First-principles data

- MoAg [P4/nmm]: DFT-r2SCAN density of states within about 0.2 eV of the Fermi energy 0.797 states/eV per atom, Fermi-surface average of v_F 4.218 10⁵ m/s
- NbLi4O4 [I4/m, #87], under uniaxial strain of +1.5% in the [100] direction: DFT-PBE density of states within about 0.2 eV of the Fermi energy 0.031 states/eV per atom, strain energy per atom 0.565 meV atom⁻¹, longitudinal stress in uniaxial tension (+) or compression (−) 1.180 GPa